Simulation summary

Calculations on As for Si in plane 5 (site 2, with 3 Ge and 1 Si as neighbours) at a contact of amorphous Ni0.50(Si,Ge)0.50 on Si0.5Ge0.5, sample 4 with DFT-r2SCAN yield a ΔV on dopant incorporation of 3.39 Å³, a residual ΔE after dopant removal of 0.00060 eV and a magnitude of the residual volume change ΔV_res after dopant removal of 0.039 Å³. With DFT-r2SCAN, we obtain for interstitial P in the amorphous film of an a-Ti0.50(Si,Ge)0.50/Si0.5Ge0.5 contact (site 3, 3 Ti, 1 Ge and 3 Si neighbors, sample 10) a ΔV on dopant incorporation of 10.7 Å³, a residual ΔE after dopant removal of -0.0012 eV and a magnitude of the residual volume change ΔV_res after dopant removal of 0.45 Å³. Calculations on S substituting for Ge in plane 4 (site 6, 1 Ge and 3 Si neighbors) at the a-Ti0.50(Si,Ge)0.50/Si0.5Ge0.5 interface, wide sample 3 with DFT-r2SCAN yield a ΔV on dopant incorporation of -0.346 Å³, a residual ΔE after dopant removal of 0.00034 eV and a magnitude of the residual volume change ΔV_res after dopant removal of 0.26 Å³. Calculations on Sb for Si in plane 3 (site 1, with 4 Si as neighbours) at a contact of amorphous Ti0.50Si0.50 on Si, sample 7 with DFT-r2SCAN yield a ΔV on dopant incorporation of 8.40 Å³, a residual ΔE after dopant removal of 0.00051 eV and a magnitude of the residual volume change ΔV_res after dopant removal of 0.051 Å³.